Simulation summary

We ran DD-RSH-CAM on a substitutional C impurity at the Mo site in 2H-molybdenum diselenide (P6_3/mmc) and found that its nearest-neighbour C–Se distance, charge state +1 is 1.97 Å, its displacement of C from the lattice site in charge state +1 is 0.90 Å, its nearest-neighbour C–Se distance, charge state 0 is 1.92 Å, its displacement of C from the lattice site in charge state 0 is 1.27 Å, its nearest-neighbour C–Se distance, charge state -1 is 1.97 Å and its displacement of C from the lattice site in charge state -1 is 0.85 Å.